Cl12CsLi3Pb4 in Im-3; r²SCAN+rVV10; nearest neighbours (Li–Cl) 2.50 Å; nearest neighbours (Pb–Cl) 2.87 Å; nearest neighbours (Cs–Cl) 3.79 Å
InNb2V in P4/mmm; DFT (r2SCAN); nearest neighbours (Nb–V) 2.72 Å; nearest neighbours (Nb–In) 2.98 Å
HgI6K2Th in R3; r²SCAN+rVV10; nearest neighbours (Th–I) 3.07 Å; nearest neighbours (K–I) 3.44 Å; nearest neighbours (K–Hg) 3.75 Å
EuO8P2Rb3 in P-3m1; DFT (r2SCAN); nearest neighbours (P–O) 1.51 Å; nearest neighbours (Eu–O) 2.31 Å; nearest neighbours (Rb–O) 2.71 Å
Fe3InSn5 in P6/mmm; DFT (r2SCAN); nearest neighbours (Fe–Fe) 2.61 Å; nearest neighbours (Fe–Sn) 2.61 Å; nearest neighbours (In–Sn) 3.57 Å
Ga2Mg5Sr in Immm; DFT (r2SCAN); nearest neighbours (Mg–Ga) 2.73 Å; nearest neighbours (Sr–Ga) 3.36 Å
cubic diamond (C); DFT (r2SCAN); nearest neighbours (C–C) 1.54 Å
Cu4Ga2MgZn in P4/mmm; DFT (r2SCAN); nearest neighbours (Cu–Ga) 2.54 Å; nearest neighbours (Cu–Zn) 2.54 Å; nearest neighbours (Mg–Cu) 2.63 Å
Sc2MgCo9 in R-3m; DFT (r2SCAN); nearest neighbours (Co–Co) 2.40 Å; nearest neighbours (Sc–Co) 2.77 Å; nearest neighbours (Mg–Co) 2.81 Å
SnH3SBr3 in Pmc21; r²SCAN+rVV10; nearest neighbours (H–S) 1.37 Å; nearest neighbours (H–Br) 2.21 Å; nearest neighbours (Sn–Br) 2.76 Å
GaNi2Si in P4/mmm; DFT (r2SCAN); nearest neighbours (Ni–Si) 2.36 Å; nearest neighbours (Ni–Ga) 2.56 Å
Cl12NpTl6 in P-1; r²SCAN+U; nearest neighbours (Tl–Cl) 2.49 Å; nearest neighbours (Np–Cl) 2.60 Å
H2HfO6P2 in P-3m1; r²SCAN+rVV10; nearest neighbours (H–P) 1.39 Å; nearest neighbours (P–O) 1.52 Å; nearest neighbours (Hf–O) 2.05 Å
NbTa2Ti8 in C2/m; DFT (r2SCAN); nearest neighbours (Ti–Ti) 2.74 Å; nearest neighbours (Ti–Ta) 2.76 Å; nearest neighbours (Ti–Nb) 2.77 Å
CGaTeY4 in Cmcm; DFT (r2SCAN); nearest neighbours (Y–C) 2.38 Å; nearest neighbours (Y–Ga) 3.03 Å; nearest neighbours (Y–Te) 3.09 Å
TbZn3 in Pnma; DFT (r2SCAN); nearest neighbours (Zn–Zn) 2.55 Å; nearest neighbours (Tb–Zn) 2.97 Å
Fe2Pd8Pt in Immm; DFT (r2SCAN); nearest neighbours (Fe–Pd) 2.56 Å; nearest neighbours (Pd–Pd) 2.69 Å; nearest neighbours (Pd–Pt) 2.70 Å
As4HfNi3PdZr2 in Pm; DFT (r2SCAN); nearest neighbours (Ni–As) 2.37 Å; nearest neighbours (Pd–As) 2.48 Å; nearest neighbours (Zr–As) 2.60 Å; nearest neighbours (Hf–As) 2.73 Å
CuLi2O4Pt in P2/m; r²SCAN+U; nearest neighbours (Cu–O) 1.98 Å; nearest neighbours (Pt–O) 2.03 Å; nearest neighbours (Li–O) 2.09 Å
Au5Sc4Ti in P4/mmm; DFT (r2SCAN); nearest neighbours (Ti–Au) 2.86 Å; nearest neighbours (Sc–Au) 2.90 Å
As3S4Y8 in C2/m; DFT (r2SCAN); nearest neighbours (Y–S) 2.77 Å; nearest neighbours (Y–As) 2.81 Å
Cs2MgS4Si in Fddd; r²SCAN+rVV10; nearest neighbours (Si–S) 2.14 Å; nearest neighbours (Mg–S) 2.40 Å; nearest neighbours (Cs–S) 3.53 Å
Ga4InRhY in P4/mmm; DFT (r2SCAN); nearest neighbours (Rh–Ga) 2.56 Å; nearest neighbours (In–Ga) 3.05 Å; nearest neighbours (Y–Ga) 3.05 Å
K2S6UZr in P2_1/c; r²SCAN+rVV10; nearest neighbours (U–S) 2.54 Å; nearest neighbours (Zr–S) 2.54 Å; nearest neighbours (K–S) 3.19 Å
Ba4AsN in P2/m; r²SCAN+rVV10; nearest neighbours (Ba–N) 2.78 Å; nearest neighbours (Ba–As) 3.16 Å
AsCdLiS4 in I-4; r²SCAN+rVV10; nearest neighbours (As–S) 2.17 Å; nearest neighbours (Li–S) 2.41 Å; nearest neighbours (Cd–S) 2.54 Å
RbCuAlF6 in Pnma; r²SCAN+U; nearest neighbours (Al–F) 1.79 Å; nearest neighbours (Cu–F) 1.89 Å; nearest neighbours (Rb–F) 2.94 Å
Fe6Ni5Rh in Cmmm; DFT (r2SCAN); nearest neighbours (Fe–Ni) 2.49 Å; nearest neighbours (Ni–Ni) 2.49 Å; nearest neighbours (Fe–Rh) 2.56 Å
LiSrAl3N4 in P-1; DFT (r2SCAN); nearest neighbours (Al–N) 1.86 Å; nearest neighbours (Li–N) 1.98 Å; nearest neighbours (Sr–N) 2.64 Å
CdCl6KTi in C2/c; r²SCAN+U+rVV10; nearest neighbours (Ti–Cl) 2.43 Å; nearest neighbours (Cd–Cl) 2.60 Å; nearest neighbours (K–Cl) 3.07 Å
C4H12Cl4S2Zr in Cc; r²SCAN+rVV10; nearest neighbours (C–H) 1.09 Å; nearest neighbours (C–S) 1.80 Å; nearest neighbours (Zr–Cl) 2.37 Å
CaCdF4 in P4/mmm; DFT (r2SCAN); nearest neighbours (Cd–F) 2.34 Å; nearest neighbours (Ca–F) 2.35 Å